1. BaSr2V2O8 (R-3m, No. 166): r2SCAN+U shear modulus 40 GPa, Young's modulus (Y) 103 GPa